the gas-phase protolysis Pt(CH3)2(cod) + HN(CH3)2 → Pt(N(CH3)2)(CH3)(cod) + CH4, cod: 1,5-cyclooctadiene by transition-state theory with Eckart tunneling on ωB97M-V//ωB97X-D3(BJ) (remark: this method missed its lab check on rates) => log10 of the fraction of collisions leading to reaction at 100 °C (high-pressure limit) -27.6, log10 of the fraction of collisions leading to reaction at 200 °C (high-pressure limit) -23.4, log10 of the fraction of collisions leading to reaction at 300 °C (high-pressure limit) -20.5, log10 of the fraction of collisions leading to reaction at 400 °C (high-pressure limit) -18.4
Ge(110) with a single hydrogen atom chemisorbed on each first-layer germanium atom, etch step (*Ge)(*GeH)GeF2 + HF(g) + H2O(g) → (*GeH)GeF3 + *GeH + H2O(g) (HF breaking the Ge-Ge back bond, with H2O as the proton's relay; once the site has reacted with 1 HF), 1.36 nm² cell by r²SCAN+rVV10 (remark: this method missed its lab check on barriers; a higher saddle may lie on the way; other bonds change too) => Ea (from the adsorbed state) 4.03 eV, barrier height relative to the separated reactants 2.99 eV, backward barrier from the surface-bound products 2.62 eV
β-Si3N4(0001) with surface group densities of 6.0 nm⁻² for OH and 6.0 nm⁻² for NH, etch step (*N)2(*NH)SiF + HF(g) → (*N)2SiF2···*NH2 (HF adding across the Si-N back bond (to *NH)), 1.50 nm² cell by HSE06-D3(BJ)//r²SCAN+rVV10 with a ωB97M-V cluster correction (remark: not checked against measurements; the surface is metastable, as it has a lower form) => pre-reaction adsorption energy (negative = favorable) -0.56 eV
N2H4 on hydroxyl-covered monoclinic HfO2 (-111) with μ1-OH, bridging OH and H2O densities of 2.3, 2.3 and 2.3 nm⁻², respectively, coverage 0.76 per nm², intact by r²SCAN+rVV10 => minimum N-Hf distance between adsorbate N and surface Hf 2.36 angstrom, shortest hydrogen bond donated by the adsorbate's N-H group, H···O distance 1.99 angstrom, largest change in N–H bond distance upon adsorption 0.009 angstrom, largest change in N-N bond length on adsorption 0.006 angstrom
sublimation 1/2 Os2(C5H4Me)2(CO)4(s) → OsC8H7O2(g), molecular crystal, space group P21/c, 2 formula units per primitive cell, hypothetical packing copied from the Ru analogue by rev-vdW-DF2 (remark: this method missed its lab check on differences between like compounds; this functional's sublimation energies depend on the pseudopotentials) => sublimation energy excluding zero-point and thermal contributions 211.5 kJ/mol, latent heat of sublimation at 298 K 206.2 kJ/mol
F diffusion along the (11-21)[1-100] symmetric tilt grain boundary in hcp Ru by DFT (r2SCAN) (remark: this method missed its lab check) => segregation energy relative to the most stable site in bulk Ru (negative = favourable) -1.14 eV
reaction Rh(MeCp)* + O* → Rh(cyclo[C(CH2)CHCHCHCH])* + OH* on Rh(100) by rev-vdW-DF2 (remark: this method puts whole depositions too far uphill; a ligand is bound by another atom than usual; an adsorbate's ring lies on the surface, and has nearly left its metal) => reaction energy for separately adsorbed reactants and products -0.48 eV
dissociation of adsorbed Ni(PF3)4 into adsorbed Ni(PF3)3 and PF3 on the Ni/Si-terminated NiSi(111) surface bearing 2.6 N(CH3)2 per nm², 1.54 nm² cell by optB88-vdW//rev-vdW-DF2 (remark: the same calculation in rev-vdW-DF2 missed its lab check on clean surfaces' barriers; no saddle was found on the path) => E_max(proposed path) − E(adsorbed reactant) 0.97 eV, energy of the highest point on the proposed path relative to the gas-phase reactant 0.23 eV
substitutional N at the O site in a-InGaZnO with In:Ga:Zn = 1:2:1, at an O site originally bonded to Ga at 1.82 Å, Ga at 1.87 Å, In at 2.08 Å by HSE06 (relaxed in HSE06) (remark: a learned potential made the glass; not checked against measurements, and a related check on crystals missed; one site in one model; includes a lasting rearrangement of the glass) => (+/0) charge transition level below the CBM 1.31 eV, (+/-) charge transition level above the VBM 1.80 eV, (+/0) charge transition level above the VBM 1.48 eV
gaseous SnF4(thf), name: tetrafluoro(tetrahydrofuran)tin by binary-encounter-Bethe (BEB) theory on Hartree-Fock orbitals with an ωB97M-V threshold (remark: this method missed its lab check) => maximum total ionisation cross section by electron impact 16.3 Å²
alpha-niobium dioxide (I4_1/a, no. 88), phosphorus replacing oxygen (P_O), on the 16f site with 3 Nb neighbours at a mean 2.04 Å, in the growth that favours it most, with chemical potentials relative to the elements of -0.87 eV for P and -3.52 eV for O by r²SCAN with HSE06 band edges (remark: not checked against measurements) => E_f(q = 0, EF = E_VBM) 3.69 eV
cassiterite (tin dioxide), nitrogen-nitrogen pair (N_O–N_O), charge 0, spin 1, about C2h symmetry, nucleus: Sn with 5 O at 2.03 to 2.08 Å and 1 N at 2.10 Å, 2.1 Å from the atom with the most spin, mean of 2 alike by PBEsol on HSE06 geometries (remark: the isotropic part lacks core polarization) => isotropic component of the tin-119 hyperfine tensor 152 MHz, anisotropic ¹¹⁹Sn hyperfine coupling constant b (A∥ = a + 2b) 3.37 MHz